Crystal  System  Method  Remark  Bond dissociation energy at 0 K [eV]
gas-phase dissociation ZnMe(hmds) → ZnMe + hmds  hmds: bis(trimethylsilyl)amido  B2GP-PLYP-D3(BJ)//ωB97X-D3(BJ)  not checked against measurements  4.18
gas-phase bond fission of ScI2(OH) yielding ScI(OH) + I  -  ωB97M-V//ωB97X-D3(BJ)  not checked against measurements  3.62